Calculated properties

Calculations on interstitial H in BiInS3 (Pnma) (in the growth that favours it most) with r2SCAN+rVV10 with HSE06 band edges (remark: further charges may be stable) yield a formation energy with Fermi level at valence band top (charge +1) of -0.46 eV, a formation energy with Fermi level at valence band top (charge 0) of 1.59 eV and a formation energy with Fermi level at valence band top (charge -1) of 3.62 eV. With r2SCAN, we obtain for the (10-10) surface of Sr2Ni3CuSi2 (P3m1) (ending in half a plane of SrNi2 over SrNiCu) a work function of 3.09 eV. Calculations on the titanium self-interstitial (Ti_i) in CaTi2O5 (Pbam, No. 55) (in the growth that favours it most) with r2SCAN with HSE06 band edges (remark: further charges may be stable) yield a formation energy with Fermi level at valence band top (charge +4) of -11.28 eV, a formation energy with Fermi level at valence band top (charge +3) of -8.46 eV and a formation energy with Fermi level at valence band top (charge +2) of -5.24 eV. Calculations on the (100) surface plane of DyCuSb2 (P4/nmm, No. 129) (DyCuSb2-terminated, with DyCuSb2 beneath) with r2SCAN yield a surface energy of 0.87 J/m². With HSE06, we obtain for the (110) surface plane of diamond-cubic Ge (terminated by a half layer of Ge, with Ge beneath, from the bulk band edges) an electron affinity of 4.23 eV. When Ge (diamond structure, Fd-3m) is measured, the electron affinity is 4 eV (298 K). With r2SCAN+rVV10 with HSE06 band edges, we obtain for Ag on Cd's site in RbCdCl3 (Pnma) a transition level above valence band (+1/0) of 0.84 eV, a transition level below conduction band (+1/0) of 4.28 eV, a transition level above valence band (0/-1) of 2.13 eV and a transition level below conduction band (0/-1) of 2.99 eV. Calculations on the (001) surface plane of Mg5Pd6Si (Cmmm, No. 65) (terminated by a half layer of Mg, with 3 Pd beneath) with r2SCAN yield a surface energy of 1.45 J/m². With r2SCAN+rVV10 with HSE06 band edges, we obtain for Mg on Bi's site in rhombohedral Bi2Te3 (R-3m) a transition level above valence band (0/-1) of 0.00 eV and a transition level below conduction band (0/-1) of 0.85 eV. With r2SCAN with HSE06 band edges, we obtain for a missing oxygen atom (v_O) in Ag2InGaO4 (P-3m1, No. 164) (site 2d at 1/3 2/3 0.42) (remark: further charges may be stable) a unpaired electrons (charge +1) of 1 and a unpaired electrons (charge 0) of 0.00. With r2SCAN, we obtain for the (104) surface plane of Co3Pt5 (P4/mmm, No. 123) (Co3Pt5-terminated, with Co3Pt5 beneath) a tensile surface stress averaged over directions of 3.0 N/m. With HSE06, we obtain for a substitutional fluorine impurity at the oxygen site (F_O) in YMo2SbO9 (C2/c, No. 15) (site 8f at 0.08 0.01 0.9) a transition level above valence band (+1/0) of 2.59 eV, a transition level below conduction band (+1/0) of 1.64 eV, a transition level above valence band (0/-1) of 3.94 eV and a transition level below conduction band (0/-1) of 0.29 eV. With r2SCAN with HSE06 band edges, we obtain for a substitutional titanium impurity at the niobium site (Ti_Nb) in Ba2LaNbO6 (C2/m, No. 12) a unpaired electrons (charge 0) of 1 and a unpaired electrons (charge -1) of 0.00. With r2SCAN+rVV10 with HSE06 band edges, we obtain for interstitial H in anorpiment (As2S3) (P-1) a unpaired electrons (charge +1) of 0.00, a unpaired electrons (charge 0) of 1 and a unpaired electrons (charge -1) of 0.00. Calculations on the tin–boron complex (Sn_C–B_C) in C (Fd-3m, No. 227) with HSE06 (remark: shallow levels aren't counted) yield a highest stable charge of 1 e and a lowest stable charge of -1 e. Calculations on the (011) surface of LaNi2Al5 (Immm) (ending in Al over Ni) with r2SCAN yield a work function of 4.39 eV. Calculations on Mg on Zn's site next to a vacancy of Zn in InGaZnO4 (P2/m) (an ordered alloy) with HSE06 yield a net spin moment (charge -2) of 0 μB. With HSE06, we obtain for Ga on Al's site next to N on O's site in α-Al2O3 (R-3c) a net spin moment (charge +3) of 0 μB, a net spin moment (charge +2) of 1 μB, a net spin moment (charge 0) of 1 μB and a net spin moment (charge -1) of 0 μB. Calculations on the (101) surface plane of YRu2Ge2 (I4/mmm, No. 139) (terminated by a half layer of Y, with Ru beneath) with r2SCAN yield a tensile surface stress averaged over directions of 0.4 N/m. With r2SCAN, we obtain for the (100) surface plane of YZr2F11 (Ibam, No. 72) (terminated by F (out of ZrF), with 2 F, Zr (out of ZrF) and 2 F beneath, from the bulk band edges) an electron affinity of 4.60 eV. Calculations on Lu on Hf's site next to Si on Hf's site in monoclinic HfO2 (P21/c) with HSE06 yield a binding energy (positive if they attract) (Lu_Hf(-1) + Si_Hf(+1) → Lu_Hf–Si_Hf(0)) of 0.64 eV and a binding energy (positive if they attract) (Lu_Hf(-1) + Si_Hf(0) → Lu_Hf–Si_Hf(-1)) of 0.36 eV. Calculations on antisite tellurium on the molybdenum sublattice (Te_Mo) in ZnMoTeO6 (P21212, No. 18) (in the growth that favours it most) with r2SCAN+rVV10 with HSE06 band edges yield a formation energy with Fermi level in mid gap of 1.32 eV. With CCSD(T) embedded in RPA+, we obtain for vanadium hopping between interstitial positions in zincblende BAs (q=+1, unpaired electrons: 2) (remark: The program warned of embedding_open_shell_cut; this method missed its lab check) a migration barrier (in all three dimensions) of 2.64 eV. Calculations on a neutral Te vacancy in In2TeS2 (I41md) (Te-rich) with r2SCAN+rVV10 yield a formation energy of 1.58 eV. With r2SCAN with HSE06 band edges, we obtain for S on N's site in MgCN2 (R-3m) a transition level above valence band (+1/0) of 2.81 eV, a transition level below conduction band (+1/0) of 2.27 eV, a transition level above valence band (0/-1) of 3.19 eV, a transition level below conduction band (0/-1) of 1.89 eV, a transition level above valence band (-1/-2) of 4.17 eV and a transition level below conduction band (-1/-2) of 0.91 eV. With r2SCAN with HSE06 band edges, we obtain for antisite tantalum on the zinc sublattice (Ta_Zn) in Zn2TaN3 (Cmc21, No. 36) a zero phonon line (hole capture at charge +2) of 1.98 eV, a relaxation energy (hole capture at charge +2) of 0.75 eV, a mean phonon energy (hole capture at charge +2) of 59 meV, a lower bound on the Huang Rhys factor (hole capture at charge +2) of 12.8, a classical barrier to nonradiative capture (hole capture at charge +2) of 0.50 eV and an emission peak if radiative (hole capture at charge +2) of 1.23 eV. With HSE06, we obtain for antisite tellurium on the indium sublattice (Te_In) in AgInTe2 (I-42d, No. 122) a transition level above valence band (+1/0) of 0.41 eV, a transition level below conduction band (+1/0) of 0.58 eV, a transition level above valence band (0/-1) of 0.62 eV and a transition level below conduction band (0/-1) of 0.37 eV. Calculations on Ni2SiO4 (Pnma, No. 62) with r2SCAN+U yield a formation energy of -2.05 eV per atom. When it is measured, the formation enthalpy is -1400.8 kJ/mol (orthorhombic, 298 K). With r2SCAN+U+rVV10, we obtain for FeBr2 (C2/m, No. 12) a layer net moment of 4 μB per formula unit, a layer thickness between outermost nuclei of 2.99 Å, a layer strain when freed of 0.0 %, a layer spacing in the crystal of 6.22 Å and a shortest contact between layers of 3.89 Å. With DD-RSH-CAM, we obtain for the yttrium self-interstitial (Y_i) in tetragonal YOF (P4/nmm, No. 129) a transition level above valence band (0/-1) of 7.39 eV and a transition level below conduction band (0/-1) of 1.02 eV. Calculations on a missing antimony atom (v_Sb) in Sr2GaSbO6 (I4/m, No. 87) with r2SCAN with HSE06 band edges yield a transition level above valence band (-4/-5) of 2.35 eV and a transition level below conduction band (-4/-5) of 0.89 eV. With r2SCAN+rVV10 with HSE06 band edges, we obtain for a substitutional fluorine impurity at the sulfur site (F_S) in YPSe3S (P-1, No. 2) a transition level above valence band (0/-1) of 1.18 eV and a transition level below conduction band (0/-1) of 0.97 eV. With HSE06, we obtain for the (11-1) surface plane of Cu2ZnSiTe3S (Cm, No. 8) (terminated by a half layer of Zn, with S beneath, from the bulk band edges) an electron affinity of 4.51 eV.